Crystal & Symmetry & System & Theory & Remark & τ$_{ideal}$ (true shear stress, first peak) [GPa] & Ideal-strength-to-shear-modulus ratio \\
\hline
AuAl$_{2}$ & Fm$\bar{3}$m & CaF2-type, under pure shear stress on (001) along [110] & DFT-r2SCAN & this method missed its lab check; in r2SCAN an instability sets in before the peak & 12.4 & 0.228 \\